Calculations on bulk ZnSe (F-43m) in which In substitutes for 6.25% of the Zn (N_In = 1.4×10²¹ cm⁻³) (periodic charge-neutral doping, pristine r2SCAN lattice constants, SOC not included) with r2SCAN (remark: not checked against measurements; its carriers are neither clearly free nor bound) yield a mean energy of the majority-spin In s level in the conduction band (above the valence band edge) of 2.24 eV, a bottom of the majority-spin In s level in the conduction band (above the valence band edge) of 2.00 eV, a top of the majority-spin In s level in the conduction band (above the valence band edge) of 2.32 eV, a filling of the majority-spin In s level in the conduction band of 92 % and a share on In of the majority-spin In s level in the conduction band of 40 %.